## As1 Bi1 P1 Sb1 Ti4 (P2/m, No. 10), ε_biax = +3% in the (001) plane
DFT-PBEsol results
frequency of the lowest Γ-point optical mode (negative values denote imaginary frequencies): 54.97 cm^-1

## Ca1 Ga2 Mg1 (Fm-3m, No. 225)
DFT-PBEsol results
frequency of the lowest Γ-point optical mode (negative values denote imaginary frequencies): 98.06 cm^-1

## Co2HfSi2 (I4/mmm), +1.5% biaxial strain in the (100) plane
hybrid DFT (HSE06) results
frequency of the lowest Γ-point optical mode (negative values denote imaginary frequencies): 135.1 cm^-1

## Hf1 I6 Ru1 (P-31m, No. 162), ε_biax = +0.75% in the (0001) plane
PET-MAD-S 1.6+D3(BJ) (machine-learned potential) results
frequency of the lowest Γ-point optical mode (negative values denote imaginary frequencies): 13.01 cm^-1

## Ag1 Hf2 Pd3 (P4mm, No. 99)
BEEF-vdW results
frequency of the lowest Γ-point optical mode (negative values denote imaginary frequencies): 74.02 cm^-1

## Cu4 Sb2 Sr1 (R-3m, No. 166), at the lattice parameters of SrCu4As2
DFT-PBEsol results
frequency of the lowest Γ-point optical mode (negative values denote imaginary frequencies): 55.61 cm^-1

## Ti2N (P-3m1), on the lattice of Hf2N
DFT-PBEsol results
frequency of the lowest Γ-point optical mode (negative values denote imaginary frequencies): 191.9 cm^-1
λep: 0.650
electron mean free path λ (300 K): 1.891 nm

## ordered SnS0.4Te0.6 (Cm, No. 8), ε_biax = -2% in the (001) plane
DFT (r2SCAN) results
frequency of the lowest Γ-point optical mode (negative values denote imaginary frequencies): 34.65 cm^-1